Ta$_{2}$MnAl$_{3}$ intermetallic (space group P6$_{3}$/mmc, no. 194) by r2SCAN -> r.m.s. velocity on the Fermi surface 2.52 10⁵ m/s, ω$_{p}$,a 2.04 eV, b-axis plasma frequency 2.04 eV, c-axis plasma frequency 2.57 eV
InMnO$_{4}$F$_{2}$ (space group Cmme, no. 67) by r²SCAN+rVV10 -> mass per unit volume 2.73 g cm⁻³, decomposition energy ΔE$_{d}$ (compound minus competing phases) 264 meV atom⁻¹, energy of cohesion 4.10 eV per atom